Simulation summary

## corundum (Al2O3), N_O-V_O, minimum-energy configuration at every charge state
DD-r2SCAN results
remark: the supercell may bias an open shell's anisotropy; not checked against measurements
slope of the formation energy with tensile biaxial strain in the (001) plane (charge 0): -64 meV/%
slope of the formation energy with tensile strain under uniaxial stress along [100] (charge 0, minimum over orientations): -41 meV/%
slope of the formation energy with tensile strain under uniaxial stress along [100] (charge 0, maximum over orientations): 5 meV/%

## monoclinic HfO2 [P21/c], F on O's site next to Ti on Hf's site, in its lowest form at each charge
DD-r2SCAN results
remark: the supercell may bias an open shell's anisotropy; not checked against measurements
slope of the formation energy with tensile biaxial strain in the (001) plane (charge 0): 41 meV/%
slope of the formation energy with tensile strain under uniaxial stress along [100] (charge 0): -3 meV/%

## alpha-quartz SiO2, point defect Pd_Si, minimum-energy configuration at every charge state
r2SCAN results
remark: the supercell may bias an open shell's anisotropy; not checked against measurements
slope of the formation energy with tensile biaxial strain in the (001) plane (charge +1, Fermi level at the valence band top): 64 meV/%
slope of the formation energy with tensile strain under uniaxial stress along [100] (charge +1, Fermi level at the valence band top, minimum over orientations): 2 meV/%
slope of the formation energy with tensile strain under uniaxial stress along [100] (charge +1, Fermi level at the valence band top, maximum over orientations): 40 meV/%

## A-type La2O3, point defect F_O, minimum-energy configuration at every charge state
DD-r2SCAN results
remark: unreliable, as a carrier is only weakly bound; not checked against measurements
slope of the formation energy with tensile biaxial strain in the (001) plane (charge -1, Fermi level at the valence band top): -133 meV/%
slope of the formation energy with tensile strain under uniaxial stress along [100] (charge -1, Fermi level at the valence band top, minimum over orientations): -26 meV/%
slope of the formation energy with tensile strain under uniaxial stress along [100] (charge -1, Fermi level at the valence band top, maximum over orientations): -25 meV/%

## bixbyite In2O3 [Ia-3], Al on In's site next to N on O's site, in its lowest form at each charge
DD-r2SCAN results
remark: the supercell may bias an open shell's anisotropy; not checked against measurements
slope of the formation energy with tensile biaxial strain in the (001) plane (charge 0, minimum over orientations): 78 meV/%
slope of the formation energy with tensile biaxial strain in the (001) plane (charge 0, maximum over orientations): 132 meV/%
slope of the formation energy with tensile strain under uniaxial stress along [110] (charge 0, minimum over orientations): 23 meV/%
slope of the formation energy with tensile strain under uniaxial stress along [110] (charge 0, maximum over orientations): 56 meV/%

## monoclinic Ga2O3, point defect Cr_Ga, minimum-energy configuration at every charge state
HSE06 results
remark: the supercell may bias an open shell's anisotropy; not checked against measurements
slope of the formation energy with tensile biaxial strain in the (001) plane (charge 0): -2 meV/%
slope of the formation energy with tensile strain under uniaxial stress along [100] (charge 0): -1 meV/%

## monoclinic HfZrO4 [Pc, No. 7], point defect Cu_Hf, ordered phase of the alloy, minimum-energy defect configuration at each q
HSE06 results
remark: the supercell may bias an open shell's anisotropy; not checked against measurements
slope of the formation energy with tensile biaxial strain in the (001) plane (charge -1, Fermi level at the valence band top): 40 meV/%
slope of the formation energy with tensile strain under uniaxial stress along [100] (charge -1, Fermi level at the valence band top): 20 meV/%

## beta-Si3N4, point defect Ti_i, minimum-energy configuration at every charge state
r2SCAN results
remark: the supercell may bias an open shell's anisotropy; not checked against measurements
slope of the formation energy with tensile biaxial strain in the (001) plane (charge +1, Fermi level at the valence band top): -79 meV/%
slope of the formation energy with tensile strain under uniaxial stress along [100] (charge +1, Fermi level at the valence band top): -23 meV/%

## rutile SnO2 [P42/mnm, No. 136], point defect Al_Sn, minimum-energy configuration at every charge state
HSE06 results
remark: the supercell may bias an open shell's anisotropy; not checked against measurements
slope of the formation energy with tensile biaxial strain in the (001) plane (charge 0): 77 meV/%
slope of the formation energy with tensile strain under uniaxial stress along [100] (charge 0): 16 meV/%

## cubic Y2O3 [Ia-3], Ni on Y's site, in its lowest form at each charge
r2SCAN results
remark: the supercell may bias an open shell's anisotropy; not checked against measurements
slope of the formation energy with tensile biaxial strain in the (001) plane (charge -1, Fermi level at the valence band top): 69 meV/%
slope of the formation energy with tensile strain under uniaxial stress along [110] (charge -1, Fermi level at the valence band top, minimum over orientations): 11 meV/%
slope of the formation energy with tensile strain under uniaxial stress along [110] (charge -1, Fermi level at the valence band top, maximum over orientations): 45 meV/%

## rutile GeO2, Si_Ge-V_Ge, minimum-energy configuration at every charge state
r2SCAN results
remark: the supercell may bias an open shell's anisotropy; not checked against measurements
slope of the formation energy with tensile biaxial strain in the (001) plane (charge -3, Fermi level at the valence band top): -168 meV/%
slope of the formation energy with tensile strain under uniaxial stress along [100] (charge -3, Fermi level at the valence band top, minimum over orientations): -54 meV/%
slope of the formation energy with tensile strain under uniaxial stress along [100] (charge -3, Fermi level at the valence band top, maximum over orientations): -35 meV/%

## orthorhombic Si2N2O [Cmc21, No. 36], V_O-H_i, minimum-energy configuration at every charge state
DD-r2SCAN results
remark: the supercell may bias an open shell's anisotropy; not checked against measurements
slope of the formation energy with tensile biaxial strain in the (001) plane (charge -2, Fermi level at the valence band top): 35 meV/%
slope of the formation energy with tensile strain under uniaxial stress along [100] (charge -2, Fermi level at the valence band top): 22 meV/%

## cubic Sc2O3 [Ia-3, No. 206], point defect Al_Sc, minimum-energy configuration at every charge state
r2SCAN results
remark: the supercell may bias an open shell's anisotropy; not checked against measurements
slope of the formation energy with tensile biaxial strain in the (001) plane (charge -1, Fermi level at the valence band top, minimum over orientations): 66 meV/%
slope of the formation energy with tensile biaxial strain in the (001) plane (charge -1, Fermi level at the valence band top, maximum over orientations): 70 meV/%
slope of the formation energy with tensile strain under uniaxial stress along [110] (charge -1, Fermi level at the valence band top, minimum over orientations): 11 meV/%
slope of the formation energy with tensile strain under uniaxial stress along [110] (charge -1, Fermi level at the valence band top, maximum over orientations): 41 meV/%

## ZrSiO4 [I41/amd], vacancy of Si, in its lowest form at each charge
DD-r2SCAN results
remark: the same atoms are lower as another defect; a doubtful state; the supercell may bias an open shell's anisotropy; not checked against measurements
slope of the formation energy with tensile biaxial strain in the (001) plane (charge 0): -116 meV/%
slope of the formation energy with tensile strain under uniaxial stress along [100] (charge 0, minimum over orientations): -65 meV/%
slope of the formation energy with tensile strain under uniaxial stress along [100] (charge 0, maximum over orientations): -45 meV/%

## monoclinic InGaZnO4 [P2/m, No. 10], V_In-V_O, ordered cations, ground-state configuration in each charge state
HSE06 results
remark: the supercell may bias an open shell's anisotropy; not checked against measurements
slope of the formation energy with tensile biaxial strain in the (001) plane (charge 0): 59 meV/%
slope of the formation energy with tensile strain under uniaxial stress along [100] (charge 0): 58 meV/%

## monoclinic ZrO2 [P21/c, No. 14], point defect Co_Zr, minimum-energy configuration at every charge state
r2SCAN results
remark: the supercell may bias an open shell's anisotropy; not checked against measurements
slope of the formation energy with tensile biaxial strain in the (001) plane (charge -1, Fermi level at the valence band top): 63 meV/%
slope of the formation energy with tensile strain under uniaxial stress along [100] (charge -1, Fermi level at the valence band top): -14 meV/%